r2SCAN meta-GGA run on germanium (space group Fd-3m), 90° Shockley partial dislocation with an H interstitial, Burgers vector 1/6⟨112⟩, line along ⟨110⟩, glide plane (111), core structure: glide set, with the single-period reconstruction, one defect per 16.1 Å of line finished: nearest-neighbor distance of H in bulk, q = +1 = 1.66 angstrom, net charge on the hydrogen atom from Löwdin population analysis, for the bulk defect with total charge +1 = -0.07 e